| Compound | Symmetry | System | Theory | Remark | Result |
|---|---|---|---|---|---|
| non-crystalline In–Ga–Zn oxide with [In]:[Ga]:[Zn] = 5:1:3 | - | In atom (bonded to 5 O; to 6 O without the defect; 2.35 Å from the defect) at an O vacancy holding two H (charge +2; as one H on metal and a hydroxyl; the missing O was bonded to 3 In and 1 Ga; nearest metals Ga at 1.8 Å, In at 2.3 Å, In at 2.3 Å, In at 2.3 Å and In at 3.5 Å) | LAK on r²SCAN geometries | such values missed their lab check, which had only other elements; a learned potential made the glass | ¹¹⁵In NQCC (C_Q) 151 MHz |
| V_O complex with 2 N replacing 2 neighboring O, near the a-Al2O3/a-InGaZnO4 interface | - | in the amorphous Al2O3, 1.2 Å away from interface 1 | HSE06 | one site in one model | net spin polarization N↑ − N↓ in charge state +1 1 Bohr magnetons; largest Hirshfeld atomic magnetic moment, on N, in charge state +1 0.80 Bohr magnetons |
| adsorbed SiHCH3 on Si-terminated NbSi2(10-12) | - | - | r²SCAN+rVV10//rev-vdW-DF2 | the same calculation in rev-vdW-DF2 missed its lab check | formation energy w.r.t. CH4(g) + SiH4(g) + H2(g) -0.74 eV |
| the reaction CH3N(CH2)NH2* → CH3N(CH)NH2* + H* on Rh(111) | - | - | optB88-vdW//rev-vdW-DF2 | not checked against measurements | energy change of the surface reaction, each species adsorbed on its own 0.04 eV |
| gaseous WF6 | - | 10 Pa partial pressure, N2 buffer gas at 100 Pa | unimolecular rate theory on CCSD(T)//PBE0-D3(BJ) | the same calculation in ωB97M-V missed its lab check on main-group rates | upper bound on the total one-step unimolecular decomposition rate constant, as log10(k/s⁻¹), at 100 °C -49.7; upper bound on the total one-step unimolecular decomposition rate constant, as log10(k/s⁻¹), at 200 °C -35.2; upper bound on the total one-step unimolecular decomposition rate constant, as log10(k/s⁻¹), at 300 °C -25.7; upper bound on the total one-step unimolecular decomposition rate constant, as log10(k/s⁻¹), at 400 °C -19.1 |
| decomposition of adsorbed CH3CCH2 to adsorbed CH3 and adsorbed CH2C on N/Ti-terminated TiN(100) | - | - | optB88-vdW//rev-vdW-DF2 | not checked against measurements | energy change of the surface reaction, each species adsorbed on its own 0.81 eV |
| 4H-carborundum | P63mc | Mn dopant on a Si site, 4H polytype, charge +1, spin 1, on the hexagonal site of Si, about C3v symmetry, nucleus: Si with 4 C at 1.88 to 1.90 Å, 3.1 Å from the atom with the most spin, mean of 9 alike | HSE06 | may be spin-contaminated; the isotropic part lacks core polarization | ²⁹Si HFC Axx (principal value of smallest magnitude) -13.2 MHz; middle principal silicon-29 HFC value by magnitude -13.7 MHz; largest-magnitude principal value of the ²⁹Si hyperfine tensor -16.7 MHz |
| non-crystalline In–Ga–Zn oxide with [In]:[Ga]:[Zn] = 1:1:4 | - | In atom (with a share of the trapped electrons; neighbours O at 2.10, 2.33 and 2.34 Å; nearest metal Zn at 3.21 Å; 2.38 Å from the defect) at interstitial H (charge -1; as a hydroxyl; nearest metals In at 2.4 Å, Zn at 2.5 Å, In at 2.6 Å, Zn at 2.6 Å and Ga at 3.5 Å) | HSE06 ΔSCF on r²SCAN geometries | not checked against measurements; a learned potential made the glass; it may ionize in a larger cell; metals trap two of the electrons, and in HSE06 such forms are almost never as stable as charge +1; without the cell's charged background, about 0.2 eV higher per unit of positive charge | indium 3d core-level binding energy minus its mean value in the film without defects -0.86 eV |